First-principles data

Within GGA-PBEsol, Sr2ZnO2I2 (C2/m) is found to have a formation energy of -2.10 eV per atom.
Within r²SCAN, Co3Zn (Imm2) (remark: doubtful: it includes the strain energy of another functional's geometry) is found to have a formation energy of 0.06 eV per atom.
Within rev-vdW-DF2, ordered Hf0.75Ti0.25O2 (Pm-3m) is found to have a formation energy of -3.53 eV per atom.
Au2Ba2SeTe2 (C2/m) was studied in HSE, where its formation energy equals -1.23 eV per atom.
Within r²SCAN, ZrIrCuAl (P-43m) is found to have a formation energy of -0.65 eV per atom.
Within MACE-MPA-0 (machine-learned potential), CaGdIrPt (Amm2) is found to have a formation energy of -0.75 eV per atom.
GeIn2MgO8Tl2 (Cm) was studied in GGA-PBEsol, where its formation energy equals -1.43 eV per atom.
Within r²SCAN, TaWSi4 (P4/nmm) is found to have a formation energy of -0.34 eV per atom.